DFT results

According to r2SCAN+rVV10//rev-vdW-DF2, the reaction Si2H6* → 2 SiH3* on Ru/Si-terminated CsCl-type RuSi(110) precovered with 2.1 tmm per nm² (0.97 nm² cell, tmm: trimethylenemethane) (remark: the same calculation in rev-vdW-DF2 missed its lab check on clean surfaces' barriers) has a reverse activation energy relative to the separately adsorbed products of 1.45 eV, an E_a,app (from the gas-phase reactant) of -1.94 eV and a ΔΔE_TS (covered − clean, each vs. gas phase) of 0.12 eV. According to r2SCAN+rVV10//rev-vdW-DF2, the reaction N2O* → NO* + N* on Mo(110) precovered with 1.1 PhMe per nm² (1.75 nm² cell) (remark: the same calculation in rev-vdW-DF2 missed its lab check on clean surfaces' barriers; the top lies below the separated reactants or products) has a reverse activation energy relative to the separately adsorbed products of 2.80 eV and an E_a,app (from the gas-phase reactant) of -2.64 eV.